First-principles data

compound	symmetry	system	method	remark	result
iridium	Fm-3m	O_i at the 1/2⟨110⟩ 60° dislocation, Burgers vector 1/2⟨110⟩, line along ⟨110⟩, glide plane (111), one defect per 8.1 Å of line	DFT-PBEsol	the same calculation in r2SCAN missed its lab check in other metals	defect–dislocation interaction energy, with attraction counted as positive 1.95 eV
silicon	Fd-3m	Al interstitial at the 90° Shockley partial dislocation, Burgers vector 1/6⟨112⟩, line along ⟨110⟩, glide plane (111), core structure: glide set, with the double-period reconstruction, one defect per 15.4 Å of line	DFT-r2SCAN	this method missed its lab check	defect–dislocation binding energy for q = +1, positive for attraction 1.08 eV
silicon carbide	P63mc	Si-site In impurity at the basal 30° Shockley partial dislocation with C core, 4H polytype, Burgers vector 1/3⟨1-100⟩, line along ⟨11-20⟩, glide plane (0001), core structure: glide set, with its core atoms paired along the line, one defect per 12.3 Å of line	DFT-r2SCAN	this method missed its lab check in Si	defect–dislocation binding energy for q = -1, positive for attraction 0.93 eV; defect–dislocation binding energy for q = 0, positive for attraction 1.45 eV
molybdenum	Im-3m	Mo-site P impurity at the screw dislocation (b = 1/2⟨111⟩), Burgers vector 1/2⟨111⟩, line along ⟨111⟩, one defect per 8.1 Å of line	RPBE on PBEsol geometries	the same calculation in r2SCAN missed its lab check in other metals	defect–dislocation interaction energy, with attraction counted as positive 0.92 eV
gallium arsenide	F-43m	Ni_i at the Ga-terminated core of the 30° Shockley partial, Burgers vector 1/6⟨112⟩, line along ⟨110⟩, glide plane (111), core structure: glide set, with its core atoms paired along the line, one defect per 16.0 Å of line	dielectric-dependent r²SCAN hybrid on r²SCAN geometries	the same calculation in r2SCAN missed its lab check in Si	defect–dislocation binding energy for q = 0, positive for attraction 0.58 eV
GaN	P63mc	S on N's site at the threading mixed (a+c) dislocation, Burgers vector 1/3⟨11-23⟩, line along [0001], glide plane (1-100), lowest core structure found, one defect per 10.4 Å of line	DFT-r2SCAN	this method missed its lab check in Si; may not be converged with the cell's size	defect–dislocation binding energy for q = +1, positive for attraction 1.92 eV
aluminum nitride	P63mc	In_Al at an a-type edge threading dislocation, Burgers vector 1/3⟨11-20⟩, line along [0001], glide plane (1-100), core structure: 4 ring, one defect per 10.0 Å of line	HSE06 on r²SCAN geometries	the same calculation in r2SCAN missed its lab check in Si; the clean core has a lower form, which was corrected for	binding energy to the dislocation (positive = attractive) at a Fermi level 0.5 eV above the VBM 1.80 eV; binding energy to the dislocation (positive = attractive) at a Fermi level 3.72 eV above the VBM 1.80 eV
Cu	Fm-3m	Zr on Cu's site at the 1/2⟨110⟩ 60° dislocation, Burgers vector 1/2⟨110⟩, line along ⟨110⟩, glide plane (111), one defect per 7.6 Å of line	RPBE on PBEsol geometries	the same calculation in r2SCAN missed its lab check	defect–dislocation interaction energy, with attraction counted as positive 0.43 eV
Ge	Fd-3m	B on Ge's site at the 90° Shockley partial, Burgers vector 1/6⟨112⟩, line along ⟨110⟩, glide plane (111), core structure: glide set, with the double-period reconstruction, one defect per 16.1 Å of line	dielectric-dependent r²SCAN hybrid on r²SCAN geometries	the same calculation in r2SCAN missed its lab check in Si; an electronic state is unsure	defect–dislocation binding energy for q = -1, positive for attraction 0.37 eV
rhodium	Fm-3m	substitutional Ti on the Rh site at the 1/2⟨110⟩ edge dislocation, Burgers vector 1/2⟨110⟩, line along ⟨112⟩, glide plane (111), one defect per 9.3 Å of line	RPBE on PBEsol geometries	the same calculation in r2SCAN missed its lab check in other metals	defect–dislocation interaction energy, with attraction counted as positive 0.26 eV
tungsten	Im-3m	aluminum replacing tungsten at the 71-degree mixed (1/2)⟨111⟩ dislocation, Burgers vector 1/2⟨111⟩, line along ⟨111⟩, glide plane (110), one defect per 8.2 Å of line	RPBE on PBEsol geometries	the same calculation in r2SCAN missed its lab check	defect–dislocation interaction energy, with attraction counted as positive 0.62 eV
aluminum	Fm-3m	substitutional Re on the Al site at the 1/2⟨110⟩ edge dislocation, Burgers vector 1/2⟨110⟩, line along ⟨112⟩, glide plane (111), one defect per 9.8 Å of line	r²SCAN on PBEsol geometries	this method missed its lab check	defect–dislocation interaction energy, with attraction counted as positive 0.03 eV